[r2SCAN] RaCuSi2O6 (I4/mmm): volume = 14.4 Å^3/atom